We ran DFT (r2SCAN) on In1 Ir1 Se3 in C2/m, no. 12 (absolute temperature 300 K) and found that its lattice thermal conductivity (kL) is 8.2 W/(m K), its κL (isotopically pure) is 8.3 W/(m K), its κph with boundary scattering for 100 nm grains is 3.7 W/(m K), its lattice component of thermal diffusivity is 4.8 mm²/s, its volumetric heat capacity at constant volume is 1.69 MJ/(m³ K) and its anharmonic phonon line width in % of frequency (heat-capacity-weighted average) is 1.0. We ran DFT (r2SCAN) on Be2 N2 Sr1 in I4/mcm, no. 140 (absolute temperature 600 K) and found that its lattice thermal conductivity (kL) is 8.2 W/(m K), its κL (isotopically pure) is 8.2 W/(m K), its κph with boundary scattering for 100 nm grains is 7.1 W/(m K), its lattice component of thermal diffusivity is 2.7 mm²/s, its volumetric heat capacity at constant volume is 3.00 MJ/(m³ K) and its anharmonic phonon line width in % of frequency (heat-capacity-weighted average) is 2.8. We ran r²SCAN+rVV10 on As1 Mg1 P1 Sn1 in Cc, no. 9 (absolute temperature 600 K) and found that its κph ∥ a is 5.7 W/(m K), its κph ∥ b is 5.1 W/(m K) and its lattice thermal conductivity along [001] is 6.4 W/(m K). When ZrTeS2 in P21/m (at 600 K) is calculated with r²SCAN+rVV10, the κph ∥ a is 3.8 W/(m K), the κph ∥ b is 5.0 W/(m K) and the lattice thermal conductivity along [001] is 0.72 W/(m K). We ran DFT (r2SCAN) on S3 Sn1 Sr1 in Pnma, no. 62 (absolute temperature 300 K) and found that its lattice thermal conductivity (kL) is 2.3 W/(m K), its κL (isotopically pure) is 2.3 W/(m K), its κph with boundary scattering for 100 nm grains is 1.7 W/(m K), its lattice component of thermal diffusivity is 1.4 mm²/s, its volumetric heat capacity at constant volume is 1.67 MJ/(m³ K) and its anharmonic phonon line width in % of frequency (heat-capacity-weighted average) is 2.4. We ran DFT (r2SCAN) on NdPO4 in P6222 (at 600 K) and found that its lattice thermal conductivity (kL) is 2.6 W/(m K), its κL (isotopically pure) is 2.6 W/(m K), its κph with boundary scattering for 100 nm grains is 2.1 W/(m K), its lattice component of thermal diffusivity is 1.1 mm²/s, its volumetric heat capacity at constant volume is 2.32 MJ/(m³ K) and its anharmonic phonon line width in % of frequency (heat-capacity-weighted average) is 3.3. When AgFe2GaTe4 in I-42m (at 300 K) is calculated with r²SCAN+rVV10, the lattice thermal conductivity (kL) is 3.8 W/(m K), the κL (isotopically pure) is 3.8 W/(m K), the κph with boundary scattering for 100 nm grains is 2.1 W/(m K), the lattice component of thermal diffusivity is 2.7 mm²/s, the volumetric heat capacity at constant volume is 1.39 MJ/(m³ K) and the anharmonic phonon line width in % of frequency (heat-capacity-weighted average) is 1.2. We ran DFT (r2SCAN) on As1 In1 O1 Sr1 in P6₃mc, no. 186 (absolute temperature 600 K) and found that its κph ∥ a is 2.7 W/(m K), its κph ∥ b is 2.7 W/(m K) and its lattice thermal conductivity along [001] is 1.7 W/(m K). When N2 O1 Sr3 Zn1 in P4/mmm, no. 123 (absolute temperature 600 K) is calculated with DFT (r2SCAN), the lattice thermal conductivity (kL) is 2.7 W/(m K), the κL (isotopically pure) is 2.7 W/(m K), the κph with boundary scattering for 100 nm grains is 2.2 W/(m K), the lattice component of thermal diffusivity is 1.2 mm²/s, the volumetric heat capacity at constant volume is 2.17 MJ/(m³ K) and the anharmonic phonon line width in % of frequency (heat-capacity-weighted average) is 7.1. We ran r²SCAN+U on Ba3Mn2O8 in R-3m (at 300 K) and found that its lattice thermal conductivity (kL) is 0.99 W/(m K), its κL (isotopically pure) is 0.99 W/(m K), its κph with boundary scattering for 100 nm grains is 0.91 W/(m K), its lattice component of thermal diffusivity is 0.47 mm²/s, its volumetric heat capacity at constant volume is 2.12 MJ/(m³ K) and its anharmonic phonon line width in % of frequency (heat-capacity-weighted average) is 7.2. When As1 Br2 P1 Sr4 in P2/m, no. 10 (absolute temperature 300 K) is calculated with r²SCAN+rVV10, the κph ∥ a is 2.2 W/(m K), the κph ∥ b is 2.4 W/(m K) and the lattice thermal conductivity along [001] is 1.5 W/(m K). When MgNiF4 in I41md (at 300 K) is calculated with r²SCAN+U, the κph ∥ a is 12 W/(m K), the κph ∥ b is 12 W/(m K) and the lattice thermal conductivity along [001] is 17 W/(m K). When ordered InSb₀.₅P₀.₅ in I4̄2d, no. 122 (absolute temperature 300 K) is calculated with r²SCAN+rVV10, the κph ∥ a is 14 W/(m K), the κph ∥ b is 14 W/(m K) and the lattice thermal conductivity along [001] is 13 W/(m K). We ran DFT (r2SCAN) on Ba3MgRu2O9 in P63/mmc (at 600 K) and found that its κph ∥ a is 2.0 W/(m K), its κph ∥ b is 2.0 W/(m K) and its lattice thermal conductivity along [001] is 2.2 W/(m K). We ran r²SCAN+U on Cr1 Mn1 O6 Y2 in P2₁/c, no. 14 (absolute temperature 300 K) and found that its lattice thermal conductivity (kL) is 7.5 W/(m K), its κL (isotopically pure) is 7.5 W/(m K), its κph with boundary scattering for 100 nm grains is 4.9 W/(m K), its lattice component of thermal diffusivity is 2.6 mm²/s, its volumetric heat capacity at constant volume is 2.88 MJ/(m³ K) and its anharmonic phonon line width in % of frequency (heat-capacity-weighted average) is 1.5. We ran DFT (r2SCAN) on B2 Cl1 La1 O4 in P1̄, no. 2 (absolute temperature 300 K) and found that its lattice thermal conductivity (kL) is 3.8 W/(m K), its κL (isotopically pure) is 4.0 W/(m K), its κph with boundary scattering for 100 nm grains is 3.3 W/(m K), its lattice component of thermal diffusivity is 1.9 mm²/s, its volumetric heat capacity at constant volume is 1.97 MJ/(m³ K) and its anharmonic phonon line width in % of frequency (heat-capacity-weighted average) is 2.5. We ran r²SCAN+rVV10 on As3 Cd4 Cs1 in P4/mmm, no. 123 (absolute temperature 300 K) and found that its lattice thermal conductivity (kL) is 1.1 W/(m K), its κL (isotopically pure) is 1.1 W/(m K), its κph with boundary scattering for 100 nm grains is 0.88 W/(m K), its lattice component of thermal diffusivity is 0.75 mm²/s, its volumetric heat capacity at constant volume is 1.48 MJ/(m³ K) and its anharmonic phonon line width in % of frequency (heat-capacity-weighted average) is 5.0. When Na1 Se2 Tb1 in R3̄m, no. 166 (absolute temperature 300 K) is calculated with r²SCAN+rVV10, the κph ∥ a is 4.8 W/(m K), the κph ∥ b is 4.8 W/(m K) and the lattice thermal conductivity along [001] is 1.7 W/(m K). We ran DFT (r2SCAN) on rhodium(III) oxide in Pbcn, no. 60 (absolute temperature 300 K) and found that its κph ∥ a is 44 W/(m K), its κph ∥ b is 52 W/(m K) and its lattice thermal conductivity along [001] is 50 W/(m K). When SiSe2 in P21/c (at 600 K) is calculated with r²SCAN+rVV10, the κph ∥ a is 0.49 W/(m K), the κph ∥ b is 1.3 W/(m K) and the lattice thermal conductivity along [001] is 2.0 W/(m K). We ran DFT (r2SCAN) on Bi2O2(SeO4) in Ccce (at 300 K) and found that its κph ∥ a is 1.9 W/(m K), its κph ∥ b is 1.0 W/(m K) and its lattice thermal conductivity along [001] is 1.9 W/(m K). When Ga3 In2 P3 S3 in Pmm2, no. 25 (absolute temperature 300 K) is calculated with DFT (r2SCAN), the κph ∥ a is 12 W/(m K), the κph ∥ b is 3.6 W/(m K) and the lattice thermal conductivity along [001] is 5.8 W/(m K). We ran r²SCAN+rVV10 on Cd1 Ga1 Sb1 Se1 in R3m, no. 160 (absolute temperature 600 K) and found that its lattice thermal conductivity (kL) is 3.7 W/(m K), its κL (isotopically pure) is 3.7 W/(m K), its κph with boundary scattering for 100 nm grains is 2.3 W/(m K), its lattice component of thermal diffusivity is 2.6 mm²/s, its volumetric heat capacity at constant volume is 1.44 MJ/(m³ K) and its anharmonic phonon line width in % of frequency (heat-capacity-weighted average) is 3.5. We ran r²SCAN+rVV10 on Ba2ZnAs2 in Cmc21 (at 600 K) and found that its κph ∥ a is 1.4 W/(m K), its κph ∥ b is 0.50 W/(m K) and its lattice thermal conductivity along [001] is 0.62 W/(m K). We ran r²SCAN+U on cobaltic oxide in Pbca, no. 61 (absolute temperature 300 K) and found that its lattice thermal conductivity (kL) is 61 W/(m K), its κL (isotopically pure) is 62 W/(m K), its κph with boundary scattering for 100 nm grains is 26 W/(m K), its lattice component of thermal diffusivity is 19 mm²/s, its volumetric heat capacity at constant volume is 3.19 MJ/(m³ K) and its anharmonic phonon line width in % of frequency (heat-capacity-weighted average) is 0.30. We ran DFT (r2SCAN) on O9 P3 Ru1 in P1̄, no. 2 (absolute temperature 600 K) and found that its lattice thermal conductivity (kL) is 2.9 W/(m K), its κL (isotopically pure) is 2.9 W/(m K), its κph with boundary scattering for 100 nm grains is 2.4 W/(m K), its lattice component of thermal diffusivity is 1.2 mm²/s, its volumetric heat capacity at constant volume is 2.48 MJ/(m³ K) and its anharmonic phonon line width in % of frequency (heat-capacity-weighted average) is 3.0. When Cd2 Mg2 Se3 Te1 in C2, no. 5 (absolute temperature 300 K) is calculated with r²SCAN+rVV10, the κph ∥ a is 4.4 W/(m K), the κph ∥ b is 4.2 W/(m K) and the lattice thermal conductivity along [001] is 4.4 W/(m K). When Au2 In1 Sb1 Se4 in P1, no. 1 (absolute temperature 300 K) is calculated with r²SCAN+rVV10, the lattice thermal conductivity (kL) is 0.47 W/(m K), the κL (isotopically pure) is 0.47 W/(m K), the κph with boundary scattering for 100 nm grains is 0.40 W/(m K), the lattice component of thermal diffusivity is 0.33 mm²/s, the volumetric heat capacity at constant volume is 1.42 MJ/(m³ K) and the anharmonic phonon line width in % of frequency (heat-capacity-weighted average) is 4.8. When PuBr3-type neodymium bromide (absolute temperature 300 K) is calculated with r²SCAN+rVV10, the lattice thermal conductivity (kL) is 2.1 W/(m K), the κL (isotopically pure) is 2.1 W/(m K), the κph with boundary scattering for 100 nm grains is 1.6 W/(m K), the lattice component of thermal diffusivity is 1.5 mm²/s, the volumetric heat capacity at constant volume is 1.35 MJ/(m³ K) and the anharmonic phonon line width in % of frequency (heat-capacity-weighted average) is 2.3. When Ga2 Ge1 O5 in Pnnm, no. 58 (absolute temperature 600 K) is calculated with DFT (r2SCAN), the κph ∥ a is 1.5 W/(m K), the κph ∥ b is 2.1 W/(m K) and the lattice thermal conductivity along [001] is 2.2 W/(m K). We ran r²SCAN+rVV10 on niobium oxide diiodide in C2, no. 5 (absolute temperature 300 K) and found that its κph ∥ a is 1.7 W/(m K), its κph ∥ b is 18 W/(m K) and its lattice thermal conductivity along [001] is 11 W/(m K). We ran DFT (r2SCAN) on Co1 Ru1 in Pmma, no. 51 (absolute temperature 600 K) (remark: metallic, and in good metals electrons carry most of the heat; the lattice part leaves out scattering by electrons, so may be too high) and found that its κph ∥ a is 12 W/(m K), its κph ∥ b is 8.2 W/(m K) and its lattice thermal conductivity along [001] is 8.1 W/(m K).